SevenNet-0 (machine-learned potential) run on (101)-oriented Al4CoY2Ge2 surface (I4/mmm), 8.0 Å film finished: E_surf = 1.09 J/m^2
r2SCAN run on Sn5CdTe2S4 (C2/m) finished: mean interatomic distance between tellurium and its 6 nearest neighbouring atoms = 3.089 angstrom, mean interatomic distance between sulfur and its 6 nearest neighbouring atoms = 2.939 angstrom
WC run on Pt3Ni4 (Immm), (010) surface, 5.4 Å film finished: density of electronic states g(E) within roughly 0.2 eV on either side of the Fermi level = 1.508 states/eV per atom, spin polarization ratio near the Fermi energy = -60.07 %, maximum local spin moment = 0.855 Bohr magnetons
PBEsol run on Ru3NbGe2 (P4/mmm), neutral antisite Ge on the Nb sublattice, 24-atom cell finished: density of electronic states g(E) within roughly 0.4 eV on either side of the Fermi level = 0.439 states/eV per atom
HSE06 run on Hf3GeCN (P-3m1), As substituting for Ge, 1 in 6 finished: density of electronic states g(E) within roughly 0.4 eV on either side of the Fermi level = 0.285 states/eV per atom
PBEsol run on ReZrSe4, two-dimensional (2D) nanosheet finished: workfunction = 5.27 eV
HSE06 run on CdFrI3 (C2/m) finished: lattice parameter a = 14.44 angstrom, cell length b = 11.56 angstrom, c-axis length = 6.238 angstrom, calculated density = 4.570 g/cc, ⟨dNN⟩ = 3.038 angstrom, angle between the a and c axes of the conventional cell = 91.64 degrees
r2SCAN run on BaMo2O6 (P-31m) finished: net spin moment = 0.22 μ_B/atom
rVV10 run on In2Pd3Sb, slab cut parallel to the (110) plane, about 12 Å thick (on the ordered crystal's own axes) finished: workfunction = 4.61 eV
PBEsol run on Cd2Hg2STe3 (R3m), (11-20) surface, 11.2 Å film finished: E_surf = 0.18 J/m^2
PBEsol run on AgCu2Al2 (P4/mbm), (100) surface, 7.1 Å film finished: workfunction = 4.56 eV
PBEsol run on Pb3Cu2MnSc3 (Amm2) finished: net spin moment = 0.43 μ_B/atom
HISS run on (001)-oriented ZnZr2N surface (Cmcm), 4.4 Å film finished: workfunction = 3.23 eV
r2SCAN run on AgLi3Sr4Te4F4 (I-42m) finished: electron effective mass = 0.35 m_e
HSE06+D3(BJ) run on CaMnReO8 (Cm) (remark: doubtful: it includes the strain energy of another functional's geometry) finished: energy of mixing ΔE_mix (reference states: CaMn2O8 and CaRe2O8, both in space group P-3m1) = -2.204 meV per atom
mBEEF run on SnW2TaS8 (P3m1) finished: density of electronic states g(E) within roughly 0.4 eV on either side of the Fermi level = 0.207 states/eV per atom
r2SCAN run on Al2CuIrRu2 (P4/mmm) finished: density of electronic states g(E) within roughly 0.4 eV on either side of the Fermi level = 0.874 states/eV per atom
r2SCAN run on Sc3CP (Cmcm) finished: E_f = -1.08 eV/atom
MS1 run on Sc4As3Se (Pm-3m) finished: volume = 20.7 Å^3/atom
PBEsol run on RuNb3 (Cmcm) finished: density of electronic states g(E) within roughly 0.2 eV on either side of the Fermi level = 0.608 states/eV per atom
vdW-DF2 run on Zn3Co2Sr (P6/mmm), neutral Co vacancy, 36-atom cell finished: total magnetization of the cell = 1.002 Bohr magnetons, maximum local spin moment = 0.804 Bohr magnetons
BLYP+D3 run on SbS2, substitutional Bi on the S site (next to 1 Sb) in a sheet, 1 in 20 (remark: doubtful: the cells may differ in a second way, such as a distortion that only some of them made, so their differences needn't come from the stated change) finished: electron affinity = 4.10 eV
PET-MAD-S 1.6 (machine-learned potential) run on TiHf3K4S8 (R-3m) finished: volume = 21.6 Å^3/atom
PBEsol run on Sn3Co2 (P6_3/mmc) (remark: without LO-TO splitting) finished: highest optical phonon frequency at Γ = 218 cm-1